Simulation summary

| compound | space group | functional | result |
|---|---|---|---|
| CuGa2O4 | P4_122, tetragonal | r2SCAN+U | oxygen 2p occupation number per atom 5.0; mean energy of the filled oxygen 2p states measured from the valence band edge -3.23 eV |
| Ti9GaAl2 | P4/mmm, tetragonal | r2SCAN meta-GGA | aluminum 3p occupation number per atom 2.6; occupied Al 3p band centre relative to E_F -2.51 eV |
| ThFe4P2 | Pnnm, orthorhombic | r2SCAN meta-GGA | phosphorus 3p occupation number per atom 3.8; occupied P 3p band centre relative to E_F -4.67 eV |
| Sr2PaS4 | Pbam, orthorhombic | r2SCAN+rVV10 | protactinium 6d occupation number per atom 2.3; protactinium 5f occupation number per atom 1.8; mean energy of the filled protactinium 5f states measured from the valence band edge -1.26 eV; sulfur 3p occupation number per atom 4.9; mean energy of the filled sulfur 3p states measured from the valence band edge -3.50 eV |
| ZrMo3Fe8 | P3m1, trigonal | r2SCAN meta-GGA | zirconium 4d occupation number per atom 3.2; occupied Zr 4d band centre relative to E_F -2.24 eV; molybdenum 4d occupation number per atom 5.4; occupied Mo 4d band centre relative to E_F -2.12 eV; iron 3d occupation number per atom 6.7; occupied Fe 3d band centre relative to E_F -2.62 eV |
| Sc12FeIn3 | Cmmm, orthorhombic | r2SCAN meta-GGA | indium 5p occupation number per atom 2.9; occupied In 5p band centre relative to E_F -1.91 eV |
| YPt2GeSi | P4/nmm, tetragonal | r2SCAN meta-GGA | yttrium 4d occupation number per atom 2.1; occupied Y 4d band centre relative to E_F -2.89 eV; platinum 5d occupation number per atom 9.0; occupied Pt 5d band centre relative to E_F -4.36 eV; germanium 4s occupation number per atom 1.4; occupied Ge 4s band centre relative to E_F -9.31 eV |
| CsNbWO6 | Imma | r2SCAN meta-GGA | cesium 5p occupation number per atom 6.0; mean energy of the filled cesium 5p states measured from the valence band edge -6.21 eV; niobium 4d occupation number per atom 2.5; mean energy of the filled niobium 4d states measured from the valence band edge -3.32 eV; tungsten 5d occupation number per atom 3.0; mean energy of the filled tungsten 5d states measured from the valence band edge -4.14 eV |
| La5Fe2Cu | I4/mcm, tetragonal | r2SCAN meta-GGA | copper 3d occupation number per atom 9.7; occupied Cu 3d band centre relative to E_F -3.01 eV |
| ScFe4Sb12 | Im-3, cubic | r2SCAN meta-GGA | antimony 5p occupation number per atom 3.3; occupied Sb 5p band centre relative to E_F -3.27 eV |
| C15H11NO4 | P-1, triclinic | r2SCAN+rVV10 | nitrogen 2p occupation number per atom 3.3; mean energy of the filled nitrogen 2p states measured from the valence band edge -5.93 eV |
| Cs3Fe2S4 | Pnma, orthorhombic | r2SCAN+rVV10 | cesium 5p occupation number per atom 6.0; mean energy of the filled cesium 5p states measured from the valence band edge -8.68 eV; iron 3d occupation number per atom 6.3; mean energy of the filled iron 3d states measured from the valence band edge -3.25 eV; sulfur 3p occupation number per atom 5.1; mean energy of the filled sulfur 3p states measured from the valence band edge -2.38 eV |
| La2NiRu2 | Immm, orthorhombic | r2SCAN meta-GGA | ruthenium 4d occupation number per atom 7.3; occupied Ru 4d band centre relative to E_F -2.39 eV |
| YMoON2 | P1 | r2SCAN meta-GGA | nitrogen 2p occupation number per atom 4.0; occupied N 2p band centre relative to E_F -4.44 eV |
| Rb2MgSnF6 | Fm-3m, cubic | r2SCAN meta-GGA | fluorine 2p occupation number per atom 5.8; mean energy of the filled fluorine 2p states measured from the valence band edge -3.80 eV |
| Zr6C4Sb | Cmcm, orthorhombic | r2SCAN meta-GGA | zirconium 4d occupation number per atom 2.9; carbon 2p occupation number per atom 3.3; occupied C 2p band centre relative to E_F -3.01 eV; antimony 5s occupation number per atom 1.5; occupied Sb 5s band centre relative to E_F -10.38 eV; antimony 5p occupation number per atom 3.7 |
| Ba6AgAu3 | P2_1/m, monoclinic | r2SCAN meta-GGA | barium 5p occupation number per atom 6.0; occupied Ba 5p band centre relative to E_F -14.53 eV; silver 4d occupation number per atom 9.9; occupied Ag 4d band centre relative to E_F -4.80 eV; gold 5d occupation number per atom 9.8; occupied Au 5d band centre relative to E_F -4.82 eV |
| NbPtZn | P63/mmc | r2SCAN meta-GGA | niobium 4d occupation number per atom 4.5; occupied Nb 4d band centre relative to E_F -2.74 eV; platinum 5d occupation number per atom 9.1; occupied Pt 5d band centre relative to E_F -4.06 eV; zinc 3d occupation number per atom 9.9; occupied Zn 3d band centre relative to E_F -7.76 eV |
| C12H10N2S2 | P21 | r2SCAN+rVV10 | carbon 2p occupation number per atom 2.8; mean energy of the filled carbon 2p states measured from the valence band edge -4.97 eV; hydrogen 1s occupation number per atom 0.7; mean energy of the filled hydrogen 1s states measured from the valence band edge -5.92 eV; nitrogen 2p occupation number per atom 3.6; mean energy of the filled nitrogen 2p states measured from the valence band edge -3.24 eV |
| La3Rh3Ga8 | Immm, orthorhombic | r2SCAN meta-GGA | gallium 4s occupation number per atom 1.0; occupied Ga 4s band centre relative to E_F -6.60 eV; gallium 4p occupation number per atom 2.1; occupied Ga 4p band centre relative to E_F -3.03 eV |
| C5H4N2O5Pb | P2_1/c, monoclinic | r2SCAN+rVV10 | oxygen 2p occupation number per atom 4.8; mean energy of the filled oxygen 2p states measured from the valence band edge -3.55 eV; nitrogen 2p occupation number per atom 3.8; mean energy of the filled nitrogen 2p states measured from the valence band edge -5.17 eV; hydrogen 1s occupation number per atom 0.5; mean energy of the filled hydrogen 1s states measured from the valence band edge -7.16 eV |
| Y3IrGa3Ge2 | P-62m | r2SCAN meta-GGA | yttrium 4d occupation number per atom 2.1; occupied Y 4d band centre relative to E_F -3.00 eV; iridium 5d occupation number per atom 8.0; occupied Ir 5d band centre relative to E_F -3.23 eV; gallium 4s occupation number per atom 1.1; occupied Ga 4s band centre relative to E_F -7.33 eV |
| NH4CsI2 | I41/amd | r2SCAN+rVV10 | iodine 5p occupation number per atom 5.8; mean energy of the filled iodine 5p states measured from the valence band edge -0.40 eV |
| C22H16F6N4O8S2U | P-1, triclinic | r2SCAN+rVV10 | sulfur 3p occupation number per atom 1.4; mean energy of the filled sulfur 3p states measured from the valence band edge -6.53 eV; fluorine 2p occupation number per atom 5.1; mean energy of the filled fluorine 2p states measured from the valence band edge -6.23 eV |